Calculated properties

Compound, Theory, Singlet–triplet gap of the inserting species [kJ/mol]
pathway for AlCl insertion into the H₃Si-SiH₃ bond, MP2 (Psi4), 268.63
pathway for GaBr insertion into the H₃Si-SiH₃ bond, "CCSD(T) (Psi4, basis: cc-pV(T+d)Z)", 330.84